First-principles data

clean Si(100)-p(2×2) surface with asymmetric dimers, F atom (in F3S; bonded to S; F-S 1.61 Å) of reacted SF6 (split into F3S (on Si) and 3 × F (on Si)), coverage 0.85 per nm²; PBEsol ΔSCF on r2SCAN+rVV10 geometries (remark: its lab check passed, but had no case like this; other products may be lower; less sure, as electrons probably drifted into a level that the hole pulls down); BE(F 1s) relative to E_vac of the surface prior to adsorption (single-line experimental calibration) 691.14 eV
a free-standing (101) film of 5 cation layers cut from tetragonal (P42/nmc) Hf0.5Zr0.5O2, indexed on a 3.6 × 3.6 × 5.2 Å cell, Hf and Zr in alternate planes, at -1.5% biaxial strain, bare; r2SCAN+rVV10 (remark: this method missed its lab check); deviation of the cation interplanar spacing d_1,2 from its bulk value (planes indexed from the surface with positive polarization charge) -3.1 %; deviation of the cation interplanar spacing d_2,3 from its bulk value (planes indexed from the surface with positive polarization charge) -1.2 %; deviation of the cation interplanar spacing d_3,4 from its bulk value (planes indexed from the surface with positive polarization charge) -1.2 %; deviation of the cation interplanar spacing d_4,5 from its bulk value (planes indexed from the surface with positive polarization charge) -2.9 %
hcp Ru (112̄4)[11̄00] symmetrical tilt grain boundary containing H, interstitial, 1.55 solute atoms per nm²; r2SCAN + Landauer transport (remark: this method missed its lab check on pure metals' clean boundaries; may not be converged); segregation-induced change in GB specific resistance -0.024 fΩ m²; specific resistance 0.719 fΩ m²; mean probability of electron backscattering at the interface 55.9 %; Landauer conductance per unit area 0.7775 ×10¹⁵ S/m²
bare (111)-oriented rhodium surface, C atom (in C4H10AlO; bonded to H, O and 2 C) of reacted AlMe2(OiPr) (split into C4H10AlO (on Rh) and CH3 (on Rh)), coverage 1.01 per nm²; r2SCAN ΔSCF on r2SCAN+rVV10 geometries (remark: its lab check passed, but had no case like this; other products may be lower); C 1s binding energy (referenced to the Fermi level, calibrated to one measured line) 286.19 eV
trigonal Ti₃O (P3̄1c, No. 163), r2SCAN structure; HSE06 + Boltzmann transport with a constant mean free path (remark: not checked against measurements); transverse orbital magnetoresistance Δρ/ρ at Bλ = 100 T nm (averaged over three axes) 2.3 %; transverse orbital magnetoresistance Δρ/ρ at Bλ = 1000 T nm (averaged over three axes) 58 %; relative resistivity change from orbital motion in a longitudinal magnetic field, averaged over three axes at Bℓ = 100 T nm 0.78 %; relative resistivity change from orbital motion in a longitudinal magnetic field, averaged over three axes at Bℓ = 1000 T nm 15 %
monoclinic hafnium dioxide (P2₁/c, No. 14), Ni on the Hf site, charge -1, spin 1/2, about C1 symmetry, nucleus: O with 1 Ni at 1.86 Å and 2 Hf at 2.06 to 2.11 Å, 1.86 Å from the atom with the most spin; r2SCAN on HSE06 geometries (remark: the ground state is unsure; in a test radical the isotropic part was over 25% off the all-electron value); isotropic ¹⁷O HFCC -2.35 MHz; axial component of the ¹⁷O hyperfine tensor, (A∥ − A_iso)/2 5.19 MHz
the reaction SiH3CH3* → SiH2CH3* + H* on Si-terminated IrSi(011) (axes b < a < c); r2SCAN+rVV10//rev-vdW-DF2 (remark: not checked against measurements); reaction energy relative to isolated adsorbed species, without coadsorbate interactions -1.88 eV
amorphous Al₂O₃ surface with an OH density of 7.2 nm⁻², reaction OH* + iPrOH → OiPr* + H2O (iPrOH = isopropanol), 1.11 nm² cell, gas at 10 Pa; transition-state theory on optB88-vdW//r2SCAN+rVV10 (remark: r2SCAN+rVV10 missed its lab check on sticking probabilities; one patch of a glass that a learned potential made; the slab has a lower form); log10 of net reaction events per site per second at 150 °C, disregarding competing reactions 1.9; log10 of net reaction events per site per second at 250 °C, disregarding competing reactions 2.1; log10 of net reaction events per site per second at 350 °C, disregarding competing reactions 1.6; log10 of net reaction events per site per second at 450 °C, disregarding competing reactions 1.3
epsilon-InNi (P6/mmm, No. 191); RPBE + Boltzmann transport (remark: the same calculation in r2SCAN missed its lab check); phonon-limited electrical resistivity along a at 373 K 38.2 μΩ cm; phonon-limited electrical resistivity along c at 373 K 5.64 μΩ cm; phonon-limited electrical resistivity at 373 K, averaged over directions 13.1 μΩ cm
C₂H₂(ads) → 2 CH(ads) on Mo₅Si₃(110) with Si termination; rev-vdW-DF2 (remark: not checked against measurements); reaction energy relative to isolated adsorbed species, without coadsorbate interactions 0.11 eV
gas-phase reaction Si(CH3)3(OC(CF3)(CHC(CF3)(O))) → Si(CH3)2(OC(CF3)(CHC(CF3)(O))) + CH3; a collision-limit estimate on r2SCAN-D4//PBE0-D3(BJ) with Lindemann falloff (remark: not checked against measurements); upper-limit log10 k (k in s⁻¹) at 300 °C with 100 Pa of N₂ as bath gas 6.2
dried a-SiO₂ with strained, exposed Si atoms and 1.4 free OH groups per nm², C atom (in C3H8N; bonded to 3 H and N; one of 2 alike) of reacted Hf(NEtMe)4 (split into C6H16HfN2 (on O and Si) and 2 × C3H8N (on Si)), coverage 0.69 per nm²; r2SCAN ΔSCF on r2SCAN+rVV10 geometries (remark: its lab check passed, but had no case like this; one small patch, and a learned potential made the glass; the surface is metastable, as it has a lower form; other products may be lower); BE(C 1s) relative to E_vac of the surface prior to adsorption (single-line experimental calibration) 290.90 eV